Simulation summary

Within PBEsol, Sr2Rh (Fm-3m) (r2SCAN structure) (remark: the lattice has imaginary phonons at 295 K in one or more functionals) is found to have an average carrier speed at the Fermi level of 3.68 ×10⁵ m/s.

Within PBEsol, SrPdIn (Pnma, orthorhombic) (r2SCAN structure, axes b < a < c) is found to have an average carrier speed at the Fermi level of 5.55 ×10⁵ m/s.